Simulation summary

Calculations on a freestanding (110)-oriented monoclinic Hf₀.₅Zr₀.₅O₂ (P21/c) thin film with a thickness of 8 cation layers (1 H₂O adsorbed on each side of the slab per 38 Å² cell, alternating Hf and Zr cation planes) with r2SCAN+rVV10 (remark: not checked against measurements; sensitive to the arrangement of H) yield a magnitude of the vacuum-level offset between the two faces of 0.09 eV and an ionisation potential shift relative to the clean slab (measured from the bulk valence band maximum, averaged over the two faces) of 0.76 eV.
With r2SCAN on r2SCAN+rVV10 geometries, we obtain for a free-standing (100) slab of tetragonal (P42/nmc) ZrO₂ with 8 cation layers (indexed with a = 3.6 Å, b = 3.6 Å, c = 5.2 Å, coverage of 3 H₂O per 37 Å² on each surface) (remark: not checked against measurements; some molecules are loosely bound and turn easily; sensitive to the arrangement of H) a magnitude of the vacuum-level offset between the two faces of 0.01 eV.
Calculations on a freestanding (011)-oriented monoclinic HfO₂ (P21/c) thin film with a thickness of 8 cation layers (H₂O coverage of 5 per 37 Å² on each side) with LDA on r2SCAN+rVV10 geometries (remark: not checked against measurements; some molecules are loosely bound and turn easily; sensitive to the arrangement of H) yield a magnitude of the vacuum-level offset between the two faces of 0.02 eV.
With PBEsol on r2SCAN+rVV10 geometries, we obtain for the 6-cation-layer rutile (P42/mnm) GeO₂(101) slab in vacuum (2×1 surface unit cell, area 46 Å², H₂O adsorbed on both sides, 1 on each) (remark: not checked against measurements; sensitive to the arrangement of H) a magnitude of the vacuum-level offset between the two faces of 0.00 eV.
With r2SCAN+rVV10, we obtain for the 4-cation-layer rutile (P42/mnm) TiO₂(110) slab in vacuum (2×1 surface unit cell, area 38 Å², H₂O adsorbed on both sides, 2 on each) (remark: not checked against measurements; sensitive to the arrangement of H) a magnitude of the vacuum-level offset between the two faces of 0.00 eV and an ionisation potential shift relative to the clean slab (measured from the bulk valence band maximum, averaged over the two faces) of -1.29 eV.
With r2SCAN+rVV10, we obtain for a free-standing (0001) film of 8 cation layers cut from α (corundum, R-3c) Al2O3 (indexed on a 4.8 × 4.8 × 13.0 Å cell, with 2 HF taken up on each face per 20 Å² cell) (remark: not checked against measurements; sensitive to the arrangement of H) a magnitude of the vacuum-level offset between the two faces of 1.49 eV and an ionisation potential shift relative to the clean slab (measured from the bulk valence band maximum, averaged over the two faces) of -0.16 eV.